Computed values

Al on Ga's site in InGaZnO4 (P2/m) (with its cations ordered, in its lowest form at each charge) was studied in HSE06 hybrid DFT (remark: not checked against measurements), where its hydrostatic strain-induced shift in formation energy for charge state q = 0 at ΔV/V = -1.5% equals -59 meV, its hydrostatic strain-induced shift in formation energy for charge state q = 0 at ΔV/V = +1.5% equals 57 meV, its ΔE_form (-2% biaxial strain, (001) plane, q = 0) equals -52 meV, its ΔE_form (+2% biaxial strain, (001) plane, q = 0) equals 34 meV, its ΔE_f (q = 0) at -1% strain under uniaxial stress along [100] equals -6 meV and its ΔE_f (q = 0) at +1% strain under uniaxial stress along [100] equals 5 meV.